DFT results

Task: estimate the HSEsol result for La2Ti2O7 (space group Cmc21, no. 36) (-1.5% biaxial strain parallel to (010), zero out-of-plane strain).
Answer: computed energy gap 4.32 eV
In experiments on unstrained La2Ti2O7 (P21), the optical gap is 4.0 eV.

Task: estimate the HSE result for ScAgOS (space group I-4m2).
Answer: computed energy gap 1.06 eV